DFT results

Task: estimate the r2SCAN meta-GGA result for Zr2Au3Al2 (C2/m, No. 12).
Answer: average QTAIM charge of Zr 1.48 e, average QTAIM charge of Au -1.75 e and average QTAIM charge of Al 1.15 e

Q: What does r2SCAN meta-GGA give for MgNb3S6 (P6_322, No. 182)?
A: The average QTAIM charge of Mg is 1.71 e, the average QTAIM charge of Nb is 1.60 e and the average QTAIM charge of S is -1.09 e.

Task: estimate the r2SCAN meta-GGA result for CuAgSb (I4/mmm).
Answer: average QTAIM charge of Cu 0.09 e, average QTAIM charge of Ag -0.06 e and average QTAIM charge of Sb -0.03 e

Q: What does r2SCAN meta-GGA give for LaPdCuSi2 (I-4m2, No. 119)?
A: The average QTAIM charge of La is 1.55 e, the average QTAIM charge of Pd is -0.87 e, the average QTAIM charge of Cu is -0.18 e and the average QTAIM charge of Si is -0.25 e.

Q: What does r2SCAN meta-GGA give for K2Li2NpS4 (C2/m, No. 12)?
A: The average QTAIM charge of K is 0.83 e, the average QTAIM charge of Li is 0.87 e, the average QTAIM charge of Np is 2.04 e and the average QTAIM charge of S is -1.36 e.

Task: estimate the r2SCAN meta-GGA result for Ni4BP (P4/mmm).
Answer: average QTAIM charge of Ni 0.15 e, average QTAIM charge of B -0.28 e and average QTAIM charge of P -0.33 e

Task: estimate the r²SCAN+rVV10 result for Rb2KSbS4 (I-42m, No. 121).
Answer: average QTAIM charge of Rb 0.82 e, average QTAIM charge of K 0.82 e, average QTAIM charge of Sb 1.62 e and average QTAIM charge of S -1.02 e

Q: What does r2SCAN meta-GGA give for hexagonal BiPO4 (P3121)?
A: The average QTAIM charge of Bi is 2.16 e, the average QTAIM charge of P is 3.87 e and the average QTAIM charge of O is -1.51 e.

Task: estimate the r²SCAN+rVV10 result for PbGa2HfCl8 (P2/m, No. 10).
Answer: average QTAIM charge of Pb 1.36 e, average QTAIM charge of Ga 0.77 e, average QTAIM charge of Hf 2.48 e and average QTAIM charge of Cl -0.67 e

Task: estimate the r2SCAN meta-GGA result for TiNi5Pt6 (Cmmm, No. 65).
Answer: average QTAIM charge of Ti 1.66 e, average QTAIM charge of Ni 0.34 e and average QTAIM charge of Pt -0.56 e

Q: What does r2SCAN meta-GGA give for CaNiZn2 (Cmcm)?
A: The average QTAIM charge of Ca is 1.36 e, the average QTAIM charge of Ni is -0.76 e and the average QTAIM charge of Zn is -0.30 e.

Task: estimate the r2SCAN meta-GGA result for MgPd5Pt2 (Pbam).
Answer: average QTAIM charge of Mg 1.63 e, average QTAIM charge of Pd -0.13 e and average QTAIM charge of Pt -0.50 e